{"formula": "ordered In0.75Al0.25As", "sg": "P-43m", "case": "point defect Sr_In, chemically ordered alloy", "xc": "DD-RSH-CAM", "remark": "spin-orbit coupling matters here, and is left out; a lower state may be missing; a charge may not be stable; this method missed its lab check", "transition level above valence band (+1/0) [eV]": 0.20, "transition level below conduction band (+1/0) [eV]": 0.95, "transition level above valence band (0/-1) [eV]": 0.34, "transition level below conduction band (0/-1) [eV]": 0.82}